First-principles data

formula	space group	system	method	remark	result
In2GaP2As(010) surface	Cm	film thickness 10.2 Å	PBEsol+D3(BJ)	-	ionization potential 5.09 eV
cubic RbMgCl3	-	neutral Mg(i), 40-atom supercell	hybrid DFT (HSE06)	-	largest host-atom relaxation distance 1.070 Å
MoNi2(10-10) surface	P6/mmm	film thickness 10.5 Å	DFT (r2SCAN)	-	⟨d_NN⟩ 2.385 Å; slab thickness d between the centres of the outermost atoms 9.355 Å; minimum nearest-neighbour distance 2.314 Å
Ga2BP3	P3m1	neutral P vacancy (next to 1 B), 24-atom cell	DFT (r2SCAN)	-	largest host-atom relaxation distance 0.328 Å
CsC8(10-10) surface	P6/mmm	film thickness 8.6 Å	rSCAN	-	average DOS within approximately ±0.2 eV of the Fermi level 0.509 states/eV per atom
Ni4AgIn	F-43m	Au substituting for Ni, 1 in 16	HISS	not the ground state; doubtful	average DOS within approximately ±0.4 eV of the Fermi level 0.559 states/eV per atom
Mg2Au	Pnma	neutral V(Mg) (site 1 of 2), 24-atom supercell	v2-sregTM	-	average DOS within approximately ±0.4 eV of the Fermi level 0.340 states/eV per atom
Y4C2Te(11-20) surface	R-3m	film thickness 3.7 Å	DFT (r2SCAN)	-	surface energy per unit area 0.83 J m⁻²
EuHgPb	P63mc	(10-10) surface, 17.2 Å film	DFT (r2SCAN)	doubtful: it includes the strain energy of another functional's geometry	surface energy per unit area 0.78 J m⁻²
Ba3Ca4	I4/mmm	-	PET-MAD-S 1.6 (machine-learned potential)	doubtful: it relaxed to a cell whose proportions differ from the given one's by over 8%	VRH shear modulus G 5.65 GPa; Hill-averaged Young's modulus 14.61 GPa; C11 14.37 GPa; C12 11.62 GPa; C13 10.82 GPa; C33 11.88 GPa
Ba4Sr8MgIn3	I4mm	-	hybrid DFT (HSE06)	-	average DOS within approximately ±0.4 eV of the Fermi level 0.796 states/eV per atom
ZrTe	P4/nmm	2D sheet, 2-layer-thick film	r²SCAN+D3(BJ)	-	⟨d_NN⟩ 2.943 Å; vertical distance between the top and bottom atoms 11.34 Å; mean layer spacing 7.066 Å